DFT results

## a single Cu adatom at a B step (with a triangular microfacet), with Mg in every second site of its edge, of Cu(111)
transition-state theory on RPBE with r2SCAN+rVV10's prefactor results
remark: the same calculation in r2SCAN+rVV10 missed its lab check on barriers; the adatom is metastable, as it's lower once it enters or rearranges the surface; the added element's arrangement is assumed
rate per path of hopping along the step's foot (25 °C): 120000 s⁻¹
rate per path of hopping along the step's foot (100 °C): 3.5e+06 s⁻¹
rate per path of hopping along the step's foot (250 °C): 1.7e+08 s⁻¹
rate per path of hopping along the step's foot (400 °C): 1.4e+09 s⁻¹